[r2SCAN with semicore states] amorphous In-Ga-Zn-O (In:Ga:Zn = 2:3:1), In atom (bonded to 6 O at 2.16 to 2.34 Å), melt-quench model no. 3, without defects (remark: such values missed their lab check, which had only other elements; a learned potential made the glass): ¹¹⁵In quadrupole coupling C_Q (eQV_zz/h) = 109 MHz
[LDA] polar orthorhombic (Pca21) Hf0.5Zr0.5O2 with Sr on 3.12% of the cation sites and compensating vacancies on 1.56% of the O sites, (111) film at -1% biaxial strain, one quasi-random Zr16Hf15SrO63 cell, lowest unconstrained path found for polarization reversal in 32 formula units (remark: not checked against measurements): ferroelectric switching barrier = 39.7 meV per formula unit
[r2SCAN on r2SCAN+rVV10 geometries] NiSi(010) (clean surface, Pnma indexing, b = shortest axis), O atom (bonded to C and Si, and to Si of the surface) of intact adsorbed Si(OEt)4, adsorbed at a surface density of 0.44 × 10¹⁴ per cm² (remark: the thin slab distorts; the surface is metastable, as it has a lower form): ground-state Bader charge of O = -1.45 e, final-state Bader charge of O, including the core-hole charge = -0.88 e, number of electrons gained by the adsorbate on core-hole formation from Bader analysis, which overestimates the charge transfer = 0.34
[r2SCAN] orthorhombic Ta2Bi2SrO9 (No. 36), erbium substituting for bismuth (Er(Bi)): Bader charge on Er for defect charge state q = +4 = 2.25 e, Bader charge on Er for defect charge state q = 0 = 2.24 e